Computed values

formula; space group; system; functional; ordering temperature by the fit to orders in HSE06 [K]
trigonal Cr2Se2IBr; P3m1, No. 156; transition: either; HSE06 fit to orders, Monte Carlo; 296